Simulation summary

When BGaIn2N4 (Cm, No. 8) is calculated with rSCAN, the hole conductivity effective mass (directional harmonic mean) is 0.259 m_e.